Calculated properties

| crystal | space group | system | method | DOS near E_F (about ±0.4 eV) [states/eV per atom] |
|---|---|---|---|---|
| Mg2AuAg | P4/mmm | neutral N interstitial, 32-atom cell | HSE12s | 0.255 |
| trigonal ZrNb₃V₈ | P3m1, trigonal | Fe_{V} (site 2 of 4), 1 out of 24 | HISS | 0.682 |
| CaC6 | P63/mmc | - | r²SCAN | 0.198 |
| Mg3ScZn8 | P3m1 | - | HISS | 0.268 |